DFT results

AsGa3P2(010) surface (Cc), d_slab = 17.5 Å by HSE -> mean NN distance 2.369 Å, separation of the film's two opposite outermost atomic planes 16.16 Å, shortest nearest-neighbor distance 2.320 Å